Calculated properties

At the PBEsol+SOC level, Co2In2Pd3 (No. 12) shows a total magnetic moment per atom of 0.45 μB/atom.

According to DFT-PBEsol, Co5Fe2Ni (No. 139) (-3% uniaxial strain along [001], other dimensions held) has a total magnetic moment per atom of 1.63 μB/atom.

At the DFT-PBEsol level, Co5Mn4 (No. 139) (+3.6% uniaxial strain along [100], other dimensions held) shows a total magnetic moment per atom of 2.04 μB/atom.

According to DFT-PBEsol, Ni2PdZn (No. 123) (on the lattice of PdNi2Al) has a total magnetic moment per atom of 0.27 μB/atom.

According to HISS, Mn2V3AlS8 (R-3m) (on the lattice of Mn2Cr3AlS8) has a total magnetic moment per atom of 0.29 μB/atom.

According to rev-vdW-DF2, AgCo4Ti5 (No. 123) has a total magnetic moment per atom of 0.29 μB/atom.

At the CAM-B3LYP level, FeLaO6PbSn (No. 7) (remark: not the ground state) shows a total magnetic moment per atom of 0.50 μB/atom.

According to v2-sregTM, Ni4Pd3Pt (No. 139) has a total magnetic moment per atom of 0.56 μB/atom.

According to DFT-r2SCAN, Cl6CrRbV (No. 163) (+1% biaxial strain in the (0001) plane) has a total magnetic moment per atom of 0.67 μB/atom.

According to WC, Cu2In3O6Ti (No. 12) (remark: doubtful) has a total magnetic moment per atom of 0.05 μB/atom.

At the DFT-HSE06 level, Co2Pt5Zr (No. 139) (spins alternating (110) planes) shows a total magnetic moment per atom of 0.00 μB/atom.

At the optB88-vdW level, copper iron sulfide (CuFeS2) (No. 82) shows a total magnetic moment per atom of 0.00 μB/atom.

According to BEEF-vdW, Ba3Mn2FeO9 (P3m1) (+1.5% biaxial strain in the (0001) plane, other dimensions held) has a total magnetic moment per atom of 0.27 μB/atom.

At the HSE06+D3 level, beta-oxygen (No. 166) (at 1.5 GPa) shows a total magnetic moment per atom of 1.00 μB/atom.

According to HSE03, Ba2MnO3 (No. 164) (at 4 GPa) has a total magnetic moment per atom of 0.83 μB/atom.

At the DFT-PBEsol level, AgGd2Zn (No. 123) (-2% biaxial strain in the (001) plane) shows a total magnetic moment per atom of 3.65 μB/atom.

At the DFT (LDA) level, CoPt2Pd2 (I4/mmm) (at 15 GPa) shows a total magnetic moment per atom of 0.55 μB/atom.

According to PBEsol+SOC, F6InMnV (No. 149) has a total magnetic moment per atom of 0.78 μB/atom.

According to SCAN, MoS2Se2V (No. 187) has a total magnetic moment per atom of 0.16 μB/atom.

At the DFT-PBEsol level, Al5Co4Mn (No. 123) (+1.5% uniaxial strain along [100]) shows a total magnetic moment per atom of 0.17 μB/atom.

According to DFT-r2SCAN, cobalt metastannate (CoSnO3) (No. 148) (-3% uniaxial strain along [0001], other dimensions held) has a total magnetic moment per atom of 0.60 μB/atom.

According to DFT-r2SCAN, Mo2FeGaN (P4/mmm) has a total magnetic moment per atom of 0.30 μB/atom.

According to DFT-r2SCAN, BrI5Tl2V (No. 107) has a total magnetic moment per atom of 0.11 μB/atom.

At the PBEsol+SOC level, Rh2RuSn3U3 (No. 174) (+1.5% biaxial strain in the (0001) plane) shows a total magnetic moment per atom of 0.52 μB/atom.

At the DFT-HSE06 level, Al2CoO8Se (No. 65) shows a total magnetic moment per atom of 0.08 μB/atom.

At the DFT-PBEsol level, IrNi3V4 (No. 166) (at 3 GPa) shows a total magnetic moment per atom of 0.14 μB/atom.

According to DFT-PBEsol, Co5Mo (No. 65) (-3% biaxial strain in the (100) plane) has a total magnetic moment per atom of 0.59 μB/atom.

According to BEEF-vdW, AgCuF8Ti (No. 156) (at 16 GPa) (remark: doubtful) has a total magnetic moment per atom of 0.01 μB/atom.

According to ωB97X, CsMnO4Rb2 (No. 121) (at 1 GPa) has a total magnetic moment per atom of 0.25 μB/atom.

According to r2SCAN-L, Cr2SSe2 (R-3m) has a total magnetic moment per atom of 1.20 μB/atom.

At the DFT-PBEsol level, Ca3MnNiO6 (No. 167) (-2.4% biaxial strain in the (11-20) plane) (remark: not the ground state) shows a total magnetic moment per atom of 0.45 μB/atom.

At the DFT-PBEsol level, Mn2NNiPt (No. 123) (at 10 GPa) shows a total magnetic moment per atom of 1.14 μB/atom.